Calculated properties

| crystal | space group | case | method | remark | result | experiment |
|---|---|---|---|---|---|---|
| R-3m RbSmSe2(0001) on P4/nmm BaHCl(001) | - | - | r²SCAN+rVV10 with HSE06 band edges | 4f levels left out | valence offset (film less substrate) 3.97 eV; conduction offset (film less substrate) 2.05 eV | - |
| Tl (0001) on a Sr-ended SrSnO₃ (010) substrate | - | - | r²SCAN+rVV10 with HSE06 band edges | - | electron barrier 0.491 eV | - |
| P63/mmc C(0001) on Cmcm BaPdS2(110) | - | - | r²SCAN+rVV10 | this method failed a lab check: work of separation | work of separation 0.346 J/m² | - |
| zinc-blende beryllium telluride | - | - | r2SCAN | - | net magnetic moment 0.00 μB per atom | - |
| PdSe₂/WSe₂ van der Waals heterostructure | - | - | HSE06 with r²SCAN's spin-orbit shift | - | calculated lower sheet's gap 1.72 eV; calculated upper sheet's gap 2.25 eV | - |
| Zr in the Al matrix (T = 550 K) | - | - | r2SCAN | - | segregation energy at the deepest site -0.743 eV; volume added per dissolved atom 9.44 Å³ | - |
| Mg₂Ge (111) (Fm3̄m) on top of PdSe (100) (P4₂/mbc) | - | - | r²SCAN+rVV10 with HSE06 band edges | - | valence offset (film less substrate) 0.475 eV; conduction offset (film less substrate) -0.0125 eV | - |
| PtSSe on HgI2 | - | - | r²SCAN+rVV10 | - | binding energy 10.5 meV/Å²; spacing 3.58 Å; interface dipole 0.0130 eV | - |
| Ba₄As₂O (110) (I4/mmm) on top of BiI₃ (011̄2) (R3̄) | - | - | r²SCAN+rVV10 with HSE06 band edges | - | valence offset (film less substrate) 1.64 eV; conduction offset (film less substrate) 0.768 eV | - |
| tetragonal Sc₂TaPd₉ | P4/mmm, no. 123 | partner: MgO(001) | r²SCAN+rVV10 | - | work of adhesion to MgO(001) by r2SCAN+rVV10 1.60 J/m² | - |
| ScTaO₄ (010) (P2/c) on top of GaN (101̄0) (P6₃mc) | - | - | r²SCAN+rVV10 with HSE06 band edges | - | valence offset (film less substrate) -2.09 eV; conduction offset (film less substrate) 0.503 eV | - |
| TaGe₂ (0001) (P6₂22) on Mg₄Ta₂O₉ (0001) (P3̄c1) | - | - | r²SCAN+rVV10 with HSE06 band edges | this method failed a lab check: a barrier's change between two metals on one substrate | electron barrier 1.73 eV; hole barrier 4.16 eV | - |
| cubic cerium antimonide (CeSb) | Fm3̄m, no. 225 | - | r2SCAN | - | calculated band gap 0.00 eV | band gap = 0 eV (a metal, no gap) |
| Im-3m Li(110) on Pm-3m Ti3AlN(100) | - | - | r²SCAN+rVV10 | - | work of separation 1.79 J/m²; shortest distance across 2.93 Å; contact potential -0.842 eV | - |
| MgCl2 on GaTe | - | - | r²SCAN+rVV10 | - | binding energy 9.39 meV/Å²; spacing 3.61 Å; interface dipole -0.120 eV | - |
| C (0001) (P6₃/mmc) on NaInSe₂ (101̄4) (R3̄m) | - | - | r²SCAN+rVV10 with HSE06 band edges | this method failed a lab check: a barrier's change between two metals on one substrate | electron barrier 0.608 eV; hole barrier 1.17 eV | - |